1. raspite-type PbWO4: r²SCAN+U density ρ 8.30 g/cm3, E_hull (compound itself excluded from the hull) -64 meV per atom; vs observed: density 8.46 g/cm³ (raspite, monoclinic, 298 K)
2. TiSe (space group Pnma): r²SCAN+rVV10 density ρ 6.06 g/cm3, E_hull (compound itself excluded from the hull) 19 meV per atom, energy of cohesion 5.11 eV per atom, N(E_F) 0.26 per eV per atom
3. CdAlSbTe (space group R3m): r²SCAN+rVV10 density ρ 4.96 g/cm3, energy of cohesion 2.77 eV per atom, N(E_F) 0.141 per eV per atom
4. MoSi2-type Ti2Pd: r2SCAN meta-GGA density ρ 7.03 g/cm3, E_hull (compound itself excluded from the hull) -31 meV per atom, energy of cohesion 4.94 eV per atom, N(E_F) 0.58 per eV per atom